First-principles data

## ordered GaSb0.25P0.75 [P-43m]
PET-OMat-S (machine-learned potential) results
bulk modulus B0: 64 GPa

## ordered Sn0.5Si0.5O2 [C2221]
SevenNet-0 (machine-learned potential) results
bulk modulus B0: 8 GPa

## Zr3ScB2C4 [Amm2]
PET-OMAD-S (machine-learned potential) results
bulk modulus B0: 175 GPa

## LiCo3Fe3SiGe3 [R3m]
PET-OMat-S (machine-learned potential) results
bulk modulus B0: 148 GPa

## Ru2CoNi [Pmmm]
SevenNet-l3i5 (machine-learned potential) results
bulk modulus B0: 247 GPa

## germanium
GFN1-xTB (tight binding) results
bulk modulus B0: 70 GPa
lab value: bulk modulus = 75 GPa (4-coordinated)

## ordered NiGe0.5Si0.5 [Pmn21]
PET-OMat-S (machine-learned potential) results
bulk modulus B0: 148 GPa

## La4Ag8MgIn3 [Pm-3m]
PET-MAD-S 1.6 (machine-learned potential) results
bulk modulus B0: 63 GPa

## Ir3Pd2Ni3Si4 [Pm]
SevenNet-0 (machine-learned potential) results
bulk modulus B0: 199 GPa

## ordered Sb2Se1.5Te1.5 [C2/m]
PET-OMAD-S (machine-learned potential) results
bulk modulus B0: 32 GPa

## NaLiSc2Te4 [P4/mmm]
PET-OMat-S (machine-learned potential) results
bulk modulus B0: 46 GPa

## RbWN2F [P4/mmm]
PET-MAD-S 1.6 (machine-learned potential) results
bulk modulus B0: 151 GPa